First-principles data

SrIr2SnSb (space group P4/nmm), (100) face, 8.8 Å thick / hybrid DFT (HSE06) (remark: doubtful: it includes the strain energy of another functional's geometry) / surface energy σ 0.94 J m⁻²
LiCd2GaSe4 (space group I-42m) / hybrid DFT (HSE06) / hole effective mass mh* harmonically averaged over directions 0.397 mₑ
BaCuSi (space group P-6m2), (11-20) surface, 10.3 Å film / AM05 / vacuum work function 2.29 eV
rutile vanadium dioxide (space group P4_2/mnm), (101) face, 9.5 Å thick / HSE03 / valence band maximum below the vacuum level 5.68 eV
Au14AgAl (space group P4/mmm) / DFT (r2SCAN) / N(E) within ~0.4 eV of EF 0.287 states/eV per atom
Ru3Co (space group P6_3/mmc) / DFT (r2SCAN) / calculated band gap 0.00 eV
Zn25Cd2 (space group C2/m), closely spaced impurity pair / hybrid DFT (HSE06) / N(E) within ~0.4 eV of EF 0.176 states/eV per atom
LaRhSn5 (space group P4/mmm), neutral Rh-on-La antisite, 28-atom cell / HISS / N(E) within ~0.4 eV of EF 0.339 states/eV per atom